Calculations on a Ga atom (bonded to 5 O at 1.82 to 2.18 Å) in amorphous-phase Ga2O3 (pristine, quenched model 7) with HSE06 on r2SCAN geometries (remark: such values missed their lab check; a learned potential made the glass) yield a nuclear quadrupole coupling constant C_Q of ⁷¹Ga of -21.5 MHz.

With r2SCAN+rVV10, we obtain for the band of the bend of OH bonded to Si (mixed with the antisymmetric Si-O stretch of O bonded to two Si; the lower in wavenumber of 2 such; one mode per cell) at the reacting site before the step O-H* + O-SiMe2(NMe2)* → (O)2SiMe2* + HNMe2 (earlier: SiMe2(NMe2)2 binds at O-H and loses NMe2 as HNMe2) on amorphous SiO2 with 4.1 OH per nm² (1.5 nm² cell) (remark: not checked against measurements; one small patch, and a learned potential made the glass) an infrared intensity per cell for polarization perpendicular to the surface of 140 km/mol.

With DD-PBE0 on HSE06 geometries, we obtain for Mn incorporated on the Hf sublattice in zircon-type HfSiO4 (q = +2, S = 5/2, approximate Cs symmetry) a net spin magnetization summed over all Hf sites of -0.01 electrons, a net spin magnetization summed over all Mn sites of 3.04 electrons, a net spin magnetization summed over all O sites of 1.98 electrons and a net spin magnetization summed over all Si sites of -0.01 electrons.

With rev-vdW-DF2//r2SCAN+rVV10, we obtain for the reaction HF(g) → HF(surface, split or whole) on hydroxylated α-Al2O3(1-102), with 4.1 terminal OH and 4.1 bridging OH per nm², after adsorbing 6.6 HF per nm² (A = 1.22 nm² per surface cell) (remark: not checked against measurements; a rebuilt layer, which a real surface needn't reach; the starting surface has a lower form) a mean energy change of the reaction on going from zero to this coverage of -1.75 eV and a mean ΔE_rxn from 4.9 nm⁻² up to this coverage of -1.02 eV.

Calculations on the reaction Si3H8* → SiH3SiHSiH3* + H* on Co/Si-terminated CoSi(100) precovered with 3.4 CH2CHCH2 per nm² (1.17 nm² cell) with rev-vdW-DF2 (remark: this method missed its lab check on clean surfaces' barriers; the layer rearranges into a higher form than its reference, and a lower one may exist; it may split as it lands) yield an energy barrier for the surface reaction from the adsorbed initial state of 0.42 eV.

Calculations on the band of the symmetric B-H stretch of BH2 bonded to B and N (2 modes per cell) at the reacting site after the step N-H* + B2H6 → N-B2H5* + H2 on (0001)-oriented β-Si3N4 with 6.0 NH2 and 6.0 NH surface species per nm² (A_cell = 1.5 nm²) with r2SCAN+rVV10 (remark: such values missed their lab check in r2SCAN+rVV10; the product may have lower forms) yield a minimum harmonic wavenumber among the band's modes of 2509 1/cm, a ν̃_harm of the band's highest-wavenumber component of 2524 1/cm, a harmonic IR band position for out-of-plane polarization of 2521 1/cm and a harmonic vibrational wavenumber for polarisation in the surface plane of 2509 1/cm.

Calculations on H diffusion toward the bulk at the Pd(111) surface (10.1 H atoms per nm² adsorbed (6 per cell), weakest-bound atom only, from the most stable surface site to the most stable site no deeper than 2.15 Å, remaining H left on the surface, over-the-barrier only) with rev-vdW-DF2 + harmonic transition-state theory (remark: not checked against measurements) yield a log₁₀ k (T = 200 °C, k in s⁻¹) of 8.1, a log₁₀ k (T = 300 °C, k in s⁻¹) of 8.9 and a log₁₀ k (T = 400 °C, k in s⁻¹) of 9.6.

Calculations on the ligand transfer F* + Al(CH3)3 → CH3* + AlF(CH3)2, which hands CH3 to a top In atom (originally bonded to 3 O and 3 F; already with 2 CH3 in place of as many F; already 2.7 Å from its original site) on fluorinated bixbyite In2O3(111) with 3.4 F/nm² (A = 1.78 nm² per surface cell) with rev-vdW-DF2//r2SCAN+rVV10 (remark: r2SCAN+rVV10 missed its lab check on barriers; a higher saddle may lie on the way; other bonds change too) yield an ETS − E_products(ads) of 2.12 eV.

Calculations on an ordered monolayer of the alkyne C20H38 (R-C≡CH → RCC* + ½ H2, R = octadecyl) on bare Al(111) (4.15 molecules per nm², 2 per cell) with BEEF-vdW on rev-vdW-DF2 geometries (remark: this kind of calculation missed its lab check; such changes were mostly too negative; a thicker slab binds a little more weakly) yield a work function shift relative to the uncoated surface of -0.96 eV.

Calculations on interstitial Be in wurtzite GaN (space group P63mc) (charge +2) with DFT (r2SCAN) (remark: such values missed their lab check) yield an initial-state N 1s BE shift vs. the perfect crystal (avg. of 3 atoms, 1.7 Å from defect center) of 1.44 eV, an initial-state N 1s BE shift vs. the perfect crystal (avg. of 3 atoms, 3.0 Å from defect center) of 0.79 eV and an initial-state N 1s BE shift vs. the perfect crystal (avg. of 3 atoms, 3.4 Å from defect center) of 0.84 eV.

Calculations on Cu incorporated on the Hf sublattice in monoclinic HfO2 (space group No. 14) (defect charge -2, 1 unpaired spin, with off-site relaxation of Cu) with hybrid DFT (HSE06) yield a minimum principal value of the onsite force-constant tensor Φii of the copper atom of 4.4 eV/Å², a middle eigenvalue of the on-site force-constant matrix of Cu of 14.5 eV/Å² and an on-site IFC of Cu (stiffest axis) of 19.4 eV/Å².

With HISS, we obtain for Hf incorporated on the In sublattice adjacent to a Ga-site vacancy in indium gallium zinc oxide (InGaZnO4) (space group No. 10) (with an ordered cation distribution, In sublattice site surrounded by 6 O at 2.19 Å on average, net spin moment 1 μB when the charge is +1 and 2 μB when it is 0, in a metastable geometry when it is +1) (remark: may be a broken-symmetry spin state; one charge is never the lowest (negative U); such values missed their lab check) a vertical emission energy for radiative capture of an electron by the defect in charge state +1 of 1.75 eV and a vertical hole photoionization energy of the defect in charge state +1 of 2.29 eV.

Calculations on an O atom (bonded to 2 In and 2 Zn; 3.76 Å from the defect) at an O vacancy with one H 3.2 Å away (charge -1; as H on metal; the missing O was bonded to 1 In, 1 Ga and 2 Zn; the metals nearest to the vacant site are Ga at 1.5 Å, In at 1.9 Å, Zn at 2.2 Å, In at 3.0 Å and In at 3.6 Å) in amorphous mixed oxide of indium, gallium and zinc in the atomic proportions 2:1:2 with DFT (r2SCAN) (remark: such values missed their lab check; a learned potential made the glass; metals trap two of the electrons, and in HSE06 such forms are almost never as stable as charge +1) yield a NQCC C_Q for ¹⁷O of -1.92 MHz and an EFG tensor asymmetry of 0.25.

Calculations on a-In-Si-O (In:Si = 5:1) containing an H_i defect (charge state -1, H forms a hydroxyl on an O with two In neighbours (2.15, 2.19 Å), nearest other O 1.71 Å from H) with DFT (r2SCAN) (remark: a learned potential made the glass; this method's wavenumbers just missed their lab check) yield a harmonic wavenumber of the O–H stretching mode of 3472 1/cm, an O-H bond length of 0.977 angstrom and a net charge on H by Bader partitioning of 0.59 e.

Calculations on the aqueous cleavage of the Zr-O bond of Zr(OH)3-OZr(OH)3 (a cluster model of ZrO2) by HF2⁻ (no further explicit waters, etchant at 1 mol/L, a path on which the metal first binds the new group) with PBE0-D3(BJ)/SMD//B3LYP-D4 (remark: this method missed its lab check; includes the metal's uptake of water; the metal may hold too few waters; with so few waters the separated reactants lie too high, so the etchant seems too reactive; forms with a further bridge, which can be much lower, were left out) yield a Gibbs free energy at 25 °C of the 3rd intermediate (bond uncleaved, newly coordinated non-aqua ligand on the metal) minus that of the isolated reactants of -81.6 kJ/mol, a ΔG‡ of TS4 (Zr–O bond scission) measured from the separated reactants at 25 °C of -36.2 kJ/mol and a free energy of the product complex with respect to the isolated reactants at 25 °C of -54.8 kJ/mol.

With DFT (r2SCAN), we obtain for Ni on the Si site at the (131) twin boundary in C54 TiSi2 (lowest-energy site, 1 solute per 0.73 nm², a < b < c setting) a distance from the Ni solute to the nearest Si atom of 2.32 angstrom, a distance from the Ni solute to the nearest Ti atom of 2.50 angstrom, a QTAIM charge of the Ni solute of -0.69 e and a Voronoi volume of the Ni solute of 13.0 Å³.